Crystal, Space group, System, Theory, Remark, Result
Ir (iridium), Fm-3m, "decohesion at a (111) layer of interstitial fluorine atoms, 3.91 F atoms/nm² (1 per 4 primitive in-plane cells), charge-neutral supercell, cleavage plane between atomic layers 2.22 Å apart, F in the crystal prior to cleavage", r²SCAN, r2SCAN probably overstates the clean faces' magnetism, Bader charge on F -0.67 e; minimum F-Ir distance 1.913 angstrom; out-of-plane expansion at the sheet 0.63 angstrom
clean monoclinic HfO2(-111) surface, -, "F atom (bonded to Si, and to Hf of the surface; F-Si 1.80 Å, F-surface Hf 2.19 Å) of intact adsorbed SiF4, coverage 0.76 × 10¹⁴ cm⁻²", r²SCAN on r²SCAN+rVV10 geometries, "at best metastable, as a reacted form is lower", initial-state Bader charge of F (no core hole) -0.82 e; q_Bader(F) with the core hole (hole charge included) -0.04 e; increase in the adsorbate's Bader electron population with the core hole (an overestimate of the charge transfer) 0.18